Q: What does RPBE give for the (0001) Se3 Sn2 surface (space group R-3m, No. 166) (slab: large)?
A: The adsorption energy of O by RPBE is 2.19 eV.

Q: What does r2SCAN meta-GGA give for Ga4 O9 Sc2 (space group C2/m, No. 12)?
A: The shear modulus is 72 GPa and the Young's modulus is 190 GPa.

Q: What does r2SCANh give for Ag16 Cd7 Ge8 Pd1 S32 (space group P1, No. 1)?
A: The volume is 22.8 Å³ per atom.

Q: What does r2SCAN meta-GGA give for the point defect v_{Al} (q = 0) in Al8 C7 Hf1 (space group R-3m, No. 166) (Al-rich)?
A: The defect formation energy is 4.73 eV.

Q: What does HSE06 hybrid DFT give for Ga1 Po2 Rb1 (space group C2/c, No. 15)?
A: The theoretical band gap is 1.84 eV.

Q: What does RPBE give for SrO2 (space group I4/mmm) (compare: structure)?
A: The band gap in RPBE is 2.99 eV.

Q: What does r2SCAN+rVV10 give for Be4 O7 Sn1 Sr1 (space group P63mc, No. 186)?
A: The static permittivity is 10.4.

Task: estimate the optB86b-vdW result for MoAsTe2 (space group P-3m1).
Answer: volume 25.3 Å³ per atom